Calculated properties

With HSEsol, we obtain for In3Al8Sb13 [P1] (no spin) a ΔEf of -0.2 eV atom⁻¹.
Experimentally, PbS (phase not stated) has a band gap of 0.41 eV (bulk value). Calculations on PbS (lead(II) sulfide) [Cmcm] with HSE06 yield a theoretical band gap Eg of 1.6 eV.
With a calculation of effective masses (r²SCAN on HSE06's structure, without spin-orbit coupling), we obtain for Mg4HgS5 [R3m] a magnitude of the exchange splitting of the conduction band edge of 0.00 eV, a vertical energy gap from the conduction band edge to the next band up of 1.72 eV, a smallest separation ΔE_min to the next band for near-edge hole states of 0.00 eV, a mh* along the lightest direction of 0.70 m₀, a splitting between the spin-up and spin-down valence band maxima of 0.00 eV and an energy separation between the highest and second-highest valence bands at the VBM k-point of 0.00 eV.
With r2SCAN, we obtain for Ba8Bi16O47S [Cm] a volume per atom of 18 Å³ per atom.
Calculations on the Cu_i defect in MgTa2N4 [Cmcm] with r2SCAN (remark: may include the filling of a band) yield a binding energy Eb of one inserted Cu atom of -2.19 eV.
Calculations on NaNi3O5 [Pnma] with r2SCAN yield a magnetization M of 0.0 Bohr magnetons per atom.
Calculations on SrAl2Si2O8 (strontium aluminosilicate) [P-3c1] with r2SCAN yield a theoretical band gap Eg of 5.4 eV.
Calculations on Sc4Bi3 [I-43d] with r2SCAN yield a volume per atom of 25 Å³ per atom.